Calculated properties

Compound, Symmetry, Case, Method, Remark, Result
SiH(CH₃)₃(ads) → SiH(CH₃)₂(ads) + CH₃(ads) on Ir(111) at an acac precoverage of 3.1 nm⁻², -, "1.61 nm² cell, acac: acetylacetonate", harmonic transition-state theory on rev-vdW-DF2, "this method missed its lab check on clean surfaces' barriers; the layer has a lower arrangement that the search missed; the layer rearranges into a lower form than its reference; the search may have missed a lower arrangement of the layer; the barrier may be too low, as DFT didn't follow the whole path; may be too fast, as any rise to the separated fragments isn't counted", "200 °C forward rate constant, log10(k/s⁻¹) -15.7; 300 °C forward rate constant, log10(k/s⁻¹) -11.0; 400 °C forward rate constant, log10(k/s⁻¹) -7.6; log10 of the unblocked reaction probability per gas-surface encounter at 300 °C (no blocking by the layer) -24.3"
C-type yttrium oxide, -, "nitrogen atom occupying an oxygen lattice site next to a hafnium atom occupying an yttrium lattice site, charge +1, spin 1/2, on the Y site with 6 O at a mean 2.28 Å, about C1 symmetry, nucleus: O with 1 Hf at 2.17 Å and 3 Y at 2.30 to 2.33 Å, 2.77 Å from the atom with the most spin", HSE06, -, net p-electron spin within the atom's projector augmented-wave sphere 0.032 electrons
the aqueous cleavage of the In-N bond of In(NH2)2(NH3)-NHIn(NH2)2(NH3) (a cluster model of InN) by HF2⁻, -, "3 further explicit waters, etchant at 1 mol/L, a path on which the metal first binds the new group", ωB97M-V/SMD//B3LYP-D4, "this method missed its lab check; the metal has fewer neighbors than in many solids, so may react far more easily than its film; the metal may hold too few waters; ωB97M-V's barriers on metals are below measured ones; forms with a further bridge, which can be much lower, were left out", "gas-phase electronic contribution to the activation free energy at 25 °C 75.7 kJ mol⁻¹; continuum solvation contribution to the Gibbs energy of activation at 25 °C -20.9 kJ mol⁻¹; ZPE correction to the activation free energy at 25 °C -1.9 kJ mol⁻¹; ΔH‡_thermal (25 °C, excl. ZPE) -0.8 kJ mol⁻¹; −TΔ‡S (25 °C) 0.4 kJ mol⁻¹"
amorphous phase of In-Ga-Zn-O with 3:1:1 cation stoichiometry, -, "O atom (bonded to 2 In, 1 Ga and 1 Zn at 1.86 to 2.22 Å), undefected host, quenched structure no. 6", HSE06 on r²SCAN geometries, such values missed their lab check; a learned potential made the glass, ¹⁷O quadrupole coupling C_Q (eQV_zz/h) -2.03 MHz
OH-terminated α-cristobalite SiO₂(101) with 4.9 single Si-OH groups per nm², -, "band of the O-H stretch of hydrogen-bonded OH bonded to Hf and Si (one mode per cell) at the reacting site before the step O-HfCl3* + H2O2 → O-HfCl2(OOH)* + HCl (earlier: HfCl4 binds at O-H and loses Cl as HCl), 1.6 nm² supercell", HSE06-D3(BJ), -, average bond length for the stretching mode 0.971 Å
gaseous Zr(NCO)(NMe2)3, -, name: tris(dimethylamido)(isocyanato)zirconium, binary-encounter-Bethe (BEB) theory on Hartree-Fock orbitals with an ωB97M-V threshold, not checked against measurements, total electron ionization (EI) cross-section maximum 31.5 Å²; electron impact energy at maximum σ_ion 78 eV
Zn monomer on Re(0001), -, -, PBEsol, the same calculation in r2SCAN+rVV10 missed its lab check on barriers, hopping barrier along the easiest diffusion direction 0.134 eV
3C-silicon carbide, F-43m, "manganese atom occupying a silicon lattice site, 3C polytype, charge -1, spin 2, about Cs symmetry, nucleus: Si with 4 C at 1.86 to 1.90 Å, 3.07 Å from the atom with the most spin, mean of 4 alike, the higher in isotropic coupling's size of 2 such", PBEsol on HSE06 geometries, -, Voronoi atomic spin population ρ 0.023 electrons
amorphous Ga-Zn oxide (Ga:Zn = 1:1), -, "O atom (bonded to 1 Ga and 2 Zn; 2.37 Å from the defect) at an O vacancy (charge +2; the missing O was bonded to 2 Ga and 2 Zn; nearest metals Ga at 1.8 Å, Ga at 2.0 Å, Zn at 2.1 Å, Zn at 2.6 Å and Zn at 3.4 Å)", LAK on r²SCAN geometries, such values missed their lab check; a learned potential made the glass, ¹⁷O quadrupole coupling C_Q (eQV_zz/h) 4.72 MHz
Si₃H₈* → SiH₃SiHSiH₃* + H* on the Si-terminated NbSi₂(10-12) surface with 7.8 CH₃O/nm² preadsorbed, -, 1.53 nm² surface supercell, harmonic transition-state theory on rev-vdW-DF2, "this method missed its lab check on clean surfaces' barriers; the surface itself rearranges; an adsorbed state may be short-lived; it may split as it lands; the barrier may be too low, as DFT didn't follow the whole path", "200 °C forward rate constant, log10(k/s⁻¹) -8.3; 300 °C forward rate constant, log10(k/s⁻¹) -4.8; 400 °C forward rate constant, log10(k/s⁻¹) -2.3"
V_O near the a-Al₂O₃/1L-MoS₂ interface, -, "5.2 Å from interface 1 on the amorphous Al₂O₃ side, site bound to 3 Al, Fermi energy at the valence band edge of the MoS₂ monolayer, chemical potential from molecular O₂", HSE06+D3(BJ), one site in one model; not converged with the cell's size; a lower structure may be missing; not checked against measurements, defect formation energy E_f for q = +2 -0.16 eV
H adatom on Al-terminated NiAl(100), -, -, rev-vdW-DF2, this method missed its lab check, formation energy with H₂(g) as the reference state -0.52 eV
(0001) GaN capped with Al₂O₃, -, Al atom (bonded to 5 O at 1.81 to 1.92 Å; 2.3 Å from the defect's centre; 4.4 Å into the amorphous Al2O3 from the interface at the Ga face (0001) of GaN) at interstitial H (charge +1; 5.3 Å into the amorphous Al2O3 from the interface at the N face (000-1) of GaN) in a stack, HSE06 ΔSCF, atoms' shifts narrowly missed their lab check; one small model of the interface; the glass has partly ordered; includes a wider rearrangement of the stack; the frozen core made Al's shifts 12% off in test molecules, Al 2p core-level shift relative to the same atom in the defect-free structure 0.16 eV
amorphous Ga-Zn oxide (Ga:Zn = 5:1), -, "O atom (neighbours Ga at 1.94 Å (which has 4 O), Ga at 1.97 Å (5 O), Ga at 2.07 Å (5 O); 2.23 Å from the defect) at an O vacancy holding one H (charge +1; as H on metal; the missing O was bonded to 3 Ga; nearest metals Ga at 1.8 Å, Ga at 1.8 Å, Ga at 2.0 Å, Zn at 2.9 Å and Ga at 3.0 Å)", LAK ΔSCF on r²SCAN geometries, "not checked against measurements; a learned potential made the glass; without the cell's charged background, about 0.2 eV higher per unit of positive charge", O 1s binding energy relative to the average for oxygen in the defect-free film -0.11 eV
an As vacancy near the interface of HfO2 on GaAs(110), -, "7.1 Å into the GaAs from interface 1, the upper (110) face of GaAs against HfO2, at a site bonded to 4 Ga, Fermi level at the VBM of GaAs, against grey As", r2SCAN, one site in one model; the defect moves or rebonds away from this site; not checked against measurements, defect formation energy E_f for q = -2 4.90 eV; defect formation energy E_f for q = -3 5.40 eV
homogeneous gas reaction Al(CH₃)₂Cl + O → Al(CH₂)(CH₃)Cl + OH (abstraction by O), -, -, PBE0-D3(BJ)//ωB97X-D3(BJ), -, ΔH_rxn at 298 K -20.4 kJ mol⁻¹
"monoclinic HfO₂:S (P21/c, S on 3.12% of anion sites)", -, "Hf₃₂O₆₂S₂ supercell, zero stress", r2SCAN, not checked against measurements, ⟨ε_∞⟩ 4.77
baddeleyite (zirconia), -, "tantalum atom occupying a zirconium lattice site next to a scandium atom occupying a zirconium lattice site, charge -1, spin 1/2, about C1 symmetry, nucleus: Ta with 7 O at 2.02 to 2.24 Å, part of the defect and with the most spin", r²SCAN on HSE06 geometries, "transition-metal guests' couplings missed their lab check; the orbital term is left out, and may be large; the isotropic part lacks core polarization; in a test radical the isotropic part was over 25% off the all-electron value", ¹⁸¹Ta anisotropic hyperfine parameter b (A∥ = a + 2b) 53.4 MHz
"Si₀.₅Ge₀.₅(100) with all dimers as OH–Si–Ge–H, alternating in orientation along the row", -, "Xe atom (no bond to the surface) of reacted XeF2 (split into Xe (with no bond to the surface), F (on Ge) and F (on Si)), adsorption density 0.82 nm⁻²", PBEsol ΔSCF on r²SCAN+rVV10 geometries, not checked against measurements; one random arrangement of the alloy; other products may be lower, Xe 3d5/2 binding energy shift relative to Xe bonded to 2 F in gas-phase XeF₂ -4.16 eV
elementary step SiH₂Cl₂* → SiH₂Cl* + Cl* on the Ni/Si-terminated NiSi(111) surface precovered by 1.3 iPr-amd nm⁻², -, "1.54 nm² cell, iPr-amd: N,N'-diisopropylacetamidinate", optB88-vdW//rev-vdW-DF2, not checked against measurements, "reaction energy E_rxn, non-interacting separate adsorbates -1.13 eV"
initial complex of CoCl₂ with SiH₂Cl₂ on the gas-phase ligand-exchange pathway to CoHCl + SiHCl₃, -, quartet state, PW6B95-D3(BJ)//ωB97X-D3(BJ), not checked against measurements, enthalpy relative to the separated reactants at 298 K -39.1 kJ mol⁻¹
interstitial H near SiO₂-covered polar faces of Al₀.₂₅Ga₀.₇₅N, -, "interface 1, a-SiO₂ on the metal face of Al₀.₂₅Ga₀.₇₅N(0001), 1.5 Å into the SiO₂, charge +1: bonded to 1 O, charge -1: bonded to 1 Ga", HSE06, one site in one model; this method missed its lab check, "trap energy E_T − E_V for the +1/-1 transition, with respect to the Al₀.₂₅Ga₀.₇₅N valence band 2.55 eV; trap level (+1/-1) below E_C of Al₀.₂₅Ga₀.₇₅N 1.17 eV; E_t − E_v (+1/-1), a-SiO₂ 3.54 eV; conduction band minimum of amorphous SiO₂ minus the (+1/-1) charge transition level 3.93 eV"
interstitial H in amorphous In-Hf oxide (In:Hf = 5:1), -, "155-atom sample no. 6, Fermi level at the conduction band minimum, against ½H2", HISS, "a learned potential made the glass; the activation energy is too high, to judge by measurements on In-Ga-Zn oxides", "combined formation (lowest) and long-range migration energy, E_f + E_b, in the +1 charge state 0.68 eV"
V_O + 2H defect close to the interface of SiO₂ on the polar faces of GaN, -, "SiO₂/GaN interface #1 (Ga-polar, (0001)), 0.7 Å on the amorphous SiO₂ side", r2SCAN, one site in one model; a metastable level in HSE06; the passivant doesn't stay bonded at the defect; the same calculation in HSE06 missed its lab check, "trap energy E_T − E_V for the +4/+3 transition, with respect to the GaN valence band 1.25 eV"
Hf–N bond scission in HfF₃-NH₂ (oxidized Hf nitride surface cluster) by aqueous H₂O₂ with retention of the O–O bond, -, "3 additional explicit water molecules, 1 M etchant, pathway in which the metal first binds the incoming group", ωB97M-V/SMD//B3LYP-D4, this method missed its lab check; includes the metal's uptake of water; the metal may hold too few waters, "reactant complex (RC) electronic energy relative to infinitely separated reactants -218.5 kJ mol⁻¹; electronic energy of transition state 1 (hafnium–oxygen bond formation) referenced to the infinitely separated reactants -197.1 kJ mol⁻¹; first-intermediate electronic energy (after the metal binds a new group other than water, before bond cleavage) referenced to the reactants at infinite separation -199.8 kJ mol⁻¹; TS2 electronic energy (3 × H transfer, vs. free reactants) -177.5 kJ mol⁻¹; electronic energy ΔE of intermediate 2 measured from the isolated reactants, with the bond retained and a new non-aqua ligand on the metal -233.6 kJ mol⁻¹; electronic energy of the third transition state (Hf–N bond breaking with hydrogen transfer) with respect to the isolated reactants -196.6 kJ mol⁻¹"
2H-molybdenum disulfide, P6₃/mmc, "sulfur vacancy next to a tantalum atom occupying a molybdenum lattice site, 2H polytype, at the measured lattice, charge -1, atom: Mo with 5 S at 2.38 to 2.40 Å, 2.4 Å from the defect", r²SCAN ΔSCF, "such values missed their lab check, which had only other elements", Mo 3d core-level shift relative to the perfect crystal -0.69 eV; initial-state contribution to the Mo 3d core-level shift relative to the perfect crystal -0.61 eV; core-hole screening component of the molybdenum 3d XPS chemical shift vs. the defect-free crystal -0.08 eV
amorphous ZrF4, -, "reaction Zr* + 4 F* + 4 Ga(NMe2)3(g) → Zr vacancy + Zr(NMe2)4(g) + 4 GaF(NMe2)2(g) at a top Zr atom (originally bonded to 6 F), 1.39 nm² cell", r²SCAN+rVV10, this method missed its lab check on which materials etch; one site of one small amorphous model, "overall reaction energy, normalized per atom removed 4.95 eV"
trimolybdenum silicide, Pm-3n, iridium atom occupying a silicon lattice site, r2SCAN, not checked against measurements, solution energy of Ir relative to bulk Ir and bulk Si 1.11 eV
gas-phase dissociative electron attachment e⁻ + Zr(NCO)(NMe2)3 → Zr(NCO)(NMe2)2⁻ + NMe2, -, -, r²SCAN-D4//ωB97X-D3(BJ), not checked against measurements, 0 K thermochemical threshold energy 3.29 eV
formation of Cr(OHCH₂O)(OH)Cl₂ from CrO₂Cl₂ and CH₃OH via gas-phase addition, -, -, PBE0-D3(BJ)//ωB97X-D3(BJ), not checked against measurements, ΔH_rxn at 298 K -232.7 kJ mol⁻¹
oxygen interstitial close to the amorphous Al₂O₃/amorphous In₃GaZn₂O₈ interface, -, "2.3 Å from interface 1 on the amorphous Al₂O₃ side, 2 O neighbours at q = +2, 1 Al, 1 In and 1 Zn neighbours at q = -2", HISS, one site in one model; a metastable level in HSE06; its depth differs with its charge; the same calculation in HSE06 missed its lab check, "E_t − E_v (-1/-2), a-In₃GaZn₂O₈ 2.48 eV"
reaction MoH2Cp2(g) + 4 SiCl4(g) + 4 H2(g) → MoSi2(s) + 2 cyclo[CH(SiCl3)CHCHCHCH](g) + 10 HCl(g), -, -, RPBE//rev-vdW-DF2, "this method missed its lab check, putting depositions too far uphill", "electronic energy of reaction 5.51 eV; Δ_rG at 200 °C, p_i = 1 bar for every gas 3.03 eV; Δ_rG at 300 °C, p_i = 1 bar for every gas 2.51 eV; Δ_rG at 400 °C, p_i = 1 bar for every gas 2.00 eV"